wurtzite GaN [P63mc], vacancy of Ga next to a vacancy of N, charge +3, spin 3/2, about Cs symmetry, nucleus: Ga with 4 N at 1.93 to 1.94 Å, 1.94 Å from the atom with the most spin, mean of 2 alike, the higher in isotropic coupling's size of 2 such; DFT-HSE06 (remark: a state with opposed spins is lower; the ground state is unsure; the isotropic part lacks core polarization); ⁶⁹Ga principal hyperfine coupling constant (smallest in magnitude) -34.6 MHz; gallium-69 hyperfine parameter along the principal axis of second-strongest coupling -35.1 MHz; ⁶⁹Ga principal hyperfine coupling constant (largest in magnitude) -35.9 MHz